At the r²SCAN+rVV10 level, F2 adsorbed on bare β-Si3N4(0001) (coverage 0.67 per nm², reacted: split into 2 × F (on Si), 1 F-F bond opened) (remark: the surface is metastable, as it has a lower form) shows a shortest F-Si bond length between adsorbate and surface of 1.57 Å.